First-principles data

r2SCAN molecular dynamics run on Cl-capped Si(111) (one Cl per first-layer Si) functionalized with 7.8 F per nm² by displacement of Cl, recoil ejection of SiF from the surface, one run with SiF recoiling as a unit at an initial 7.584 eV along the outward normal, bound to the surface by 3 Si–Si bonds, its Si starting 1.61 Å below the uppermost atom, 1.15 nm² supercell at 0 K finished: force on the SiF group directed back towards the surface at 9.47 fs = 3.39 eV/Å, force on the SiF group directed back towards the surface at 20.12 fs = 4.57 eV/Å, force on the SiF group directed back towards the surface at 33.9 fs = 2.23 eV/Å, force on the SiF group directed back towards the surface at 50.61 fs = 0.81 eV/Å, force on the SiF group directed back towards the surface at 69.39 fs = 0.91 eV/Å, force on the SiF group directed back towards the surface at 92.28 fs = 0.49 eV/Å
r2SCAN + T-matrix and Boltzmann transport run on zinc-blende BP [F-43m], interstitial H, charge -1, no free-carrier scattering, 1e20 defects/cm³ (remark: this method missed its lab check on dopants that give free carriers) finished: average inverse phonon lifetime due to defects at 1.5 THz = 0.0095 ns⁻¹, average inverse phonon lifetime due to defects at 2 THz = 0.032 ns⁻¹, average inverse phonon lifetime due to defects at 3 THz = 0.21 ns⁻¹, average inverse phonon lifetime due to defects at 4 THz = 1.1 ns⁻¹, average inverse phonon lifetime due to defects at 6 THz = 100 ns⁻¹, average inverse phonon lifetime due to defects at 8 THz = 96 ns⁻¹
PBE0-D3(BJ) run on the gas-phase reaction Hf(NMe2)3(NEt2) → Hf(NMe2)3 + NEt2 finished: Hf-N bond distance to the departing ligand in the reactant complex = 2.038 Å, cumulative Wiberg-Mayer bond order of the leaving ligand to the remaining fragment = 0.95, relaxed force constant of the bond that breaks = 292 N/m, total Bader charge of the departing ligand in the reactant complex = -0.61 e, De (frozen fragment geometries) = 415 kJ/mol
RPBE//r2SCAN+rVV10 run on fluorinated α-Al2O3(0001), with 10.2 F per nm², reaction Al(Me2amd)* + F* + H(Me2amd)(g) → Al(Me2amd)2* + HF(g) (Me2amd = N,N'-dimethylacetamidinate) at a top Al atom (originally bonded to 3 F and 3 O), in a rebuilt form of the surface, 1.37 nm² cell (remark: not checked against measurements; the starting site has a lower form; the surface has many rebuilt forms, and lower ones may exist) finished: ΔE_rxn for the ligand-uptake step = 1.09 eV
PBEsol on r2SCAN+rVV10 geometries run on rutile TiO2 with 2 Al for Ti and 1 O vacancy in 8 formula units, lowest arrangement found, (110) film at -1% biaxial strain, space group Cm, the ideal rutile cell's axes a ≤ b (remark: this method missed its lab check) finished: optical dielectric constant along the a axis = 5.50, high-frequency relative permittivity ε∞ in the b direction = 5.50, high-frequency relative permittivity parallel to the c axis = 6.42
HSE06 (relaxed in HSE06) + transition-state theory with r2SCAN prefactors run on H at an interstitial site in amorphous In-Ga-Zn oxide (In:Ga:Zn = 1:3:6 at. ratio), mean value over samples (remark: a learned potential made the glass; the activation energy is too high, to judge by measurements) finished: log10 D (cm²/s) at 100 °C, q = +1 = -16.7, log10 D (cm²/s) at 200 °C, q = +1 = -13.4, log10 D (cm²/s) at 300 °C, q = +1 = -11.3, log10 D (cm²/s) at 400 °C, q = +1 = -9.9
r2SCAN+rVV10 run on bare Mo(110), surface Mo atom (bonded to 10 Mo, and to C of the adsorbate; 0.1 Å above the adsorbate-free surface's top heavy atom) beside intact adsorbed 1,3-dimethylimidazol-2-ylidene, coverage 0.89 per nm² finished: min. Mo-Mo bond distance = 2.63 Å, length of the longest molybdenum–molybdenum bond = 3.23 Å, Mo(surface)-C(adsorbate) bond distance = 2.12 Å
r2SCAN on r2SCAN+rVV10 geometries run on alpha-quartz SiO2(0001) bearing 9.7 geminal silanol groups per square nanometer, N atom (in C8H26N4Sn; bonded to H, 2 C and Sn; donating an H bond to O) of reacted Sn(NMe2)4 (turned into C8H26N4Sn (with H2 from the slab, on O)), 0.70 nm⁻² coverage (remark: other products may be lower) finished: ground-state Bader charge of N = -1.25 e, final-state partial charge on N from Bader analysis, including the charge of the core hole = -1.21 e, adsorbate's uptake of Bader electrons in response to core ionisation (overstates the charge transfer) = 0.14
HSE06-D3(BJ)//r2SCAN+rVV10 run on Cu2O(100) with 5.6 bridging OH/nm² (model of native copper oxide), reaction [C2H5O]* + Hf(NMe2)4 → NMe2* + [C2H5O]Hf(NMe2)3 (Hf(NMe2)4 = tetrakis(dimethylamido)hafnium) at a full inhibitor layer of ethanol (bound by EtOH + OH* → C2H5O* + H2O; 5.6 per nm²), cell footprint 1.43 nm² (remark: not checked against measurements; in the adsorbed product the ligand only bridges to the surface) finished: reaction energy from the separated reactants to the adsorbed products = 1.34 eV
r2SCAN on r2SCAN+rVV10 geometries run on O-precovered Ru(0001) (0.25 ML, hcp sites, 2×2), adsorbed product of the step Pt(MeCp)Me3 → Pt(MeCp)Me2* + Me*, 0.99 nm⁻² coverage (remark: the product may have lower forms) finished: work function Φ of the adsorbate/substrate system = 3.73 eV
r2SCAN meta-GGA run on amorphous In-Ga-Zn oxide (In:Ga:Zn = 2:1:1), In atom (bonded to 4 O; 3.84 Å from the defect) at an O vacancy (charge 0; the missing O was bonded to 3 In; nearest metals In at 1.7 Å, In at 1.9 Å, In at 2.3 Å, In at 3.1 Å and Ga at 3.3 Å) (remark: such values missed their lab check, which had only other elements; a learned potential made the glass) finished: ¹¹⁵In quadrupole coupling C_Q (eQV_zz/h) = 161 MHz, electric-field-gradient (EFG) asymmetry η = 0.26
rev-vdW-DF2 run on dimethylaluminium chloride adsorbed on adsorbate-free Nb(110), intact molecule, surface coverage 0.81 nm^-2 (remark: the same calculation in r2SCAN+rVV10 missed its lab check; counts from the monomer, though the vapour can be largely dimers; at best metastable, as a reacted form is lower in r2SCAN+rVV10) finished: adsorption energy E_ads (negative = exothermic) = -1.95 eV
rev-vdW-DF2 run on dissociation of Ni(cyclo[CCHCHCHCH])(CH2CHCH2)* into Ni(CH2CHCH2)* and cyclo[CCHCHCHCH]* on Al/Ni-terminated NiAl(110) finished: r(Ni···C) of the scissile bond in the transition structure = 2.43 Å, imaginary frequency of the transition state (magnitude, rigid slab) = 107 cm^-1, Bader charge on the adsorbate in the transition state (net) = -1.13 e, E_ZPE(TS) − E_ZPE(IS) = -0.05 eV
r2SCAN+rVV10 run on M-phase (P21/c) ZrO2 (010) film with 6 layers of metal ions and vacuum on both sides, uncapped, biaxial strain: -3% (remark: not checked against measurements) finished: bond length averaged over cation layer 1 as counted from each of the two surfaces = 2.064 Å, bond length averaged over cation layer 2 as counted from each of the two surfaces = 2.121 Å, bond length averaged over cation layer 3 as counted from each of the two surfaces = 2.122 Å
scalar-relativistic LDA run on neutral Os atom interacting with a neutral Pb atom in vacuum, lowest state found, head-on (180° c.m. scattering), c.m. energies (remark: not checked against measurements; lacks spin-orbit coupling, which matters here) finished: closest-approach distance at 1 eV = 1.945 Å, closest-approach distance at 3 eV = 1.889 Å, closest-approach distance at 10 eV = 1.753 Å, closest-approach distance at 30 eV = 1.552 Å, closest-approach distance at 100 eV = 1.286 Å
rev-vdW-DF2//r2SCAN+rVV10 run on hydrogen-covered (000-1) face of 4H-SiC with bilayer-high surface steps, reaction H* + H* → H2(g) (recombinative desorption) at two neighbouring atoms of a step's edge (Si-H and Si-H), cell cross-section 2.62 nm² parallel to the surface (remark: r2SCAN+rVV10 missed its lab check on barriers; a spin crossing wasn't calculated) finished: ΔE‡ = 2.96 eV, Eb,rev referenced to the adsorbed products = -0.05 eV, Ea,overall incl. desorption (largest energy increase from any state to a later one) = 3.07 eV